cobalt disilicide, close-packed A-step edge (square microfacet) on the (111) face, fluorite structure, unreconstructed, Si-Co-Si trilayer-terminated terraces, single-layer step, vicinal (223) surface, terrace width 15.2 Å, most stable edge termination in PBEsol at mid-range chemical potentials, lowest-coordinated atom 5-fold Si, 1 excess Si per period relative to bulk and terraces, averaged over the 6-fold coordinated Si atoms (cutoff 2.76 Å) | GGA-PBEsol | displacement u_⊥ from the bulk lattice site (normal to the vicinal plane, positive outwards): -0.10 angstrom | average bond length change relative to bulk: -1.7 %
gas-phase reaction BH2(iBu) → BH2 + iBu | a collision-limit estimate on r²SCAN-D4//PBE0-D3(BJ) (remark: not checked against measurements) | log10 of the upper limit to the high-pressure-limit rate constant (s⁻¹) at 200 °C: -25.7 | log10 of the upper limit to the high-pressure-limit rate constant (s⁻¹) at 300 °C: -17.9 | log10 of the upper limit to the high-pressure-limit rate constant (s⁻¹) at 400 °C: -12.5
Cu (fcc) sigma-3 (112)[1-10] symmetric tilt grain boundary containing Cl, lowest-energy site, one solute atom per 0.63 nm² | r²SCAN | d_min(Cl-Cu) at the Cl solute: 2.39 angstrom | Bader partial charge of the Cl impurity atom: -0.61 e | V_Voronoi of the Cl solute: 13.7 Å^3
Si–Re pair (neutral atoms, isolated), ΔE = E_pair − ΣE_atom, lowest electronic state identified | scalar-relativistic CCSD(T) (remark: not checked against measurements; lacks spin-orbit coupling, which matters here) | V(r = 0.9 Å): 188.0 eV | V(r = 1 Å): 118.2 eV | V(r = 1.1 Å): 74.92 eV | V(r = 1.3 Å): 30.77 eV | V(r = 1.5 Å): 11.05 eV | V(r = 1.6 Å): 5.675 eV
gas-phase oxidative addition Rh(C2H4)(acac) + NH3 → RhH(C2H4)(acac)(NH2), acac: acetylacetonate | transition-state theory with Eckart tunneling on ωB97M-V//ωB97X-D3(BJ) (remark: this method missed its lab check on rates; may be far slower at low pressure; the pair may be trapped as a complex) | log10 of the per-collision reaction probability at 100 °C in the high-pressure limit: -6.4 | log10 of the per-collision reaction probability at 200 °C in the high-pressure limit: -6.1 | log10 of the per-collision reaction probability at 300 °C in the high-pressure limit: -5.8 | log10 of the per-collision reaction probability at 400 °C in the high-pressure limit: -5.6
monoclinic zirconium dioxide (space group P21/c, No. 14), Ge_Zr-F_O associate, charge state +1, at the O site coordinated by 3 Zr at 2.05–2.16 Å | r²SCAN | net atomic charge from Bader analysis for one Zr atom 3.2 Å from the center of the defect: 2.68 e | net atomic charge from Bader analysis for one O atom 3.3 Å from the center of the defect: -1.36 e | net atomic charge from Bader analysis for one O atom 3.4 Å from the center of the defect: -1.30 e | net atomic charge from Bader analysis for one O atom 3.6 Å from the center of the defect: -1.35 e | net atomic charge from Bader analysis for one O atom 3.7 Å from the center of the defect: -1.30 e | q_Bader(O) averaged over 2 atoms 3.8 Å from the defect center: -1.33 e
hydroxylated wurtzite ZnO(0001), with 5.6 bridging OH per nm², after replacing 3.7 OH per nm² by Cl, 1.08 nm² cell | r²SCAN+rVV10 (remark: the polar slab has an unscreened field) | modification-induced vacuum level shift, measured against the potential deep inside the slab: 2.34 eV
amorphous In-Ga-Zn oxide (In:Ga:Zn = 2:1:2), H atom (of a hydroxyl; nearest O at 0.969 and 2.67 Å; its O has In at 2.16 Å (which has 6 O), In at 2.31 Å (6 O)) at interstitial H (charge +1; as a hydroxyl; nearest metals In at 2.6 Å, In at 2.7 Å, Zn at 2.7 Å, Zn at 2.8 Å and Zn at 3.0 Å) | HSE06 on r²SCAN geometries (remark: such values missed their lab check, which had only other elements; a learned potential made the glass) | C_Q (e²qQ/h) of ²H: 0.300 MHz | EFG asymmetry parameter η: 0.02
corundum (aluminum oxide), La_Al, charge +1, spin 1/2, about C1 symmetry, nucleus: Al with 6 O at 1.78 to 2.05 Å, 2.01 Å from the atom with the most spin | DD-PBE0 on HSE06 geometries (remark: the isotropic part lacks core polarization) | isotropic component of the aluminum-27 hyperfine interaction: -13.1 MHz | ²⁷Al anisotropic hyperfine constant b (A∥ = a + 2b): 0.59 MHz
amorphous In-Zn oxide (In:Zn = 5:1), In atom (bonded to 5 O; 2.72 Å from the defect) at interstitial H (charge -1; as H on metal; nearest metals In at 1.9 Å, In at 2.0 Å, In at 2.7 Å, In at 2.9 Å and In at 3.4 Å) | r²SCAN (remark: such values missed their lab check, which had only other elements; a learned potential made the glass; usually not the lowest form at this charge; includes a lasting rearrangement of the glass) | ¹¹⁵In NMR quadrupolar coupling parameter C_Q: -241 MHz | EFG asymmetry parameter η: 0.70
borophosphosilicate glass (BPSG) with 3 B and 2 P atoms per 14 Si atoms (Si28B6P4O75 cell), one Ar atom, guest stationary in the most stable position of one cell, its centre 2.93 Å from the nearest atom of the empty glass, nearest guest–host pair Ar–O at 3.09 Å | r²SCAN+rVV10 (remark: the glass is a bond-switching model) | Bader charge on Ar: 0.00 e | maximum atomic displacement of the glass: 1.07 angstrom | strain energy stored in the glass: 0.05 eV | residual E_strain (gas removed): 0.04 eV
gas-phase reaction InCl3(CO) → InCl3 + CO | r²SCAN-D4//PBE0-D3(BJ) (remark: this method missed its lab check) | bond dissociation enthalpy at 298 K: 35.1 kJ/mol